Simulation summary

r2SCAN+rVV10 predicts that the reaction O-H* + Co(iPr-amd)2 → O-Co(iPr-amd)* + HiPr-amd (first ligand exchange; iPr-amd = N,N'-diisopropylacetamidinato) on α-cristobalite SiO₂(101) surface with a single-silanol density of 4.9 nm⁻² (1.63 nm² cell) has a Bader charge of the reacting O atom at the transition state of -1.51 e, a Bader charge of the reacting H atom at the transition state of 0.62 e and a Bader charge of the reacting Co atom at the transition state of 1.22 e.

r2SCAN+rVV10 predicts that the reaction O-H* + O-ZnEt* → (O)2Zn* + C2H6 (later ligand exchange; following O-H* + ZnEt2 → O-ZnEt* + C2H6; the grafted Zn is bonded to two O and one OH of the surface) on hydroxylated monoclinic HfO₂(001), with 7.6 bridging OH per nm² (1.06 nm² cell) (remark: charges from the smooth valence density) has a Bader charge of the reacting O atom at the transition state of -1.27 e, a Bader charge of the reacting H atom at the transition state of 0.40 e, a Bader charge of the reacting Zn atom at the transition state of 1.18 e and a Bader charge of the reacting C atom at the transition state of -0.33 e.